Computed values

[PBEsol+D3] Sr4SeTe3 (space group Cmmm), +2.4% uniaxial strain along [100]: reciprocal of the direction-averaged inverse hole effective mass = 0.369 m_e
[HSE06+BSE] MgLa2O4 (space group #64): real part of the complex refractive index at 589 nm with excitonic effects = 2.073
[r2SCAN+D3(BJ)] BiIn2GaTe6 (space group #8): D_calc = 6.413 g/cc, average nearest-neighbor distance = 2.797 Å, unit-cell parameter a = 21.39 Å, b lattice parameter = 4.236 Å, cell length c = 7.302 Å, cell angle beta (conventional cell) = 94.13 deg
[DFT (LDA)] ordered CdMnSe0.5Te1.5 (space group #156), on the lattice of Cd2Zn2SeTe3: net magnetic moment μ = 1.2 μ_B/atom